Calculated properties

Task: estimate the r2SCAN+rVV10 result for the reaction Si-N + NH3 → Si-NH2 + H-N of one molecule with one Si-N bond in Si44N62H26 model of a-SiN:H with 20% hydrogen content (one representative bond, d(Si–N) = 1.72 Å, forming ∠Si–N–Si = 123° and 147°, attacked Si bound to 4 N, leaving N to 3 Si) (remark: the glass is a bond-switching model; other bonds change too; the attacked bond doesn't fully break).
Answer: zero-point vibrational energy (ZPVE) correction to the saddle-point energy relative to the free molecule and the gas-free glass 0.07 eV and ZPVE contribution to the reaction energy ΔEr (w.r.t. the gas-phase reactant and guest-free glass) 0.17 eV

Task: estimate the r2SCAN+rVV10 result for the reaction Si-C + H2 → Si-H + H-C of one molecule with one Si-C bond in Si40O40N18C10H14 model of amorphous SiOCN with 11 at.% hydrogen (at one 1.99 Å bond picked for a low transition state, with the attacked Si bonded to 2 O, 1 N and 1 C, and the leaving C to 4 Si at angles of 101°, 109° and 119° to the bond) (remark: the glass is a bond-switching model; other bonds change too).
Answer: zero-point vibrational energy (ZPVE) correction to the saddle-point energy relative to the free molecule and the gas-free glass 0.19 eV

Q: What does r2SCAN+rVV10 give for the reaction Si-C + NH3 → Si-NH2 + H-C of one molecule with one Si-C bond in Si28B24N54C8H10 model of amorphous SiBCN with 8 at.% hydrogen (one typical bond, r = 1.81 Å, θ(Si–C–X) = 81°/104°/132°, nearest neighbors of attacked Si: 2 N and 2 C, of leaving C: 2 B and 2 Si) (remark: the glass is a bond-switching model; other bonds change too; this glass's gap and easiest reactions may be those of defects; the attacked bond doesn't fully break)?
A: The zero-point vibrational energy (ZPVE) correction to the saddle-point energy relative to the free molecule and the gas-free glass is 0.01 eV and the ZPVE contribution to the reaction energy ΔEr (w.r.t. the gas-phase reactant and guest-free glass) is 0.09 eV.

Task: estimate the r2SCAN+rVV10 result for the etch step PF3(g) → F (on 3 Sr and 1 Ti) + PF2 (on 1 O and 2 Sr) (PF3 breaking its P-F bond) on bare (001) face of tetragonal-phase SrTiO3, terminated by a SrO plane (cell area 1.21 nm²) (remark: the saddle covers only a later part of the step; the saddle may be that of another motion).
Answer: ZPE correction to ETS (referenced to separated reactants) 0.02 eV